Calculated properties

Crystal	Space group	Theory	Result
CaAg3In3 intermetallic	Pmmn	r²SCAN	average Bader volume per Ca atom 16.3 Å3; average Bader volume per Ag atom 24.1 Å3; average Bader volume per In atom 24.3 Å3
Ba4NpSe6	R-3c	r2SCAN+rVV10	average Bader volume per Ba atom 28.4 Å3; average Bader volume per Np atom 19.8 Å3; average Bader volume per Se atom 38.0 Å3
Bi3O4F	P2/c	r²SCAN	average Bader volume per Bi atom 22.6 Å3; average Bader volume per O atom 15.1 Å3; average Bader volume per F atom 16.4 Å3
ordered Ti2In0.5Al0.5	C2/m	r²SCAN	average Bader volume per Ti atom 14.9 Å3; average Bader volume per In atom 24.8 Å3; average Bader volume per Al atom 21.0 Å3